PtSi₂Y₃Zn₃ (space group #189) by PET-OMAD-S (machine-learned potential) => lowest ω_opt(Γ) (< 0 if imaginary) 111.3 1/cm